Simulation summary

| Crystal | Space group | Theory | Bulk modulus [GPa] |
|---|---|---|---|
| VPdZn6 | P4/mmm | PBEsol | 121 |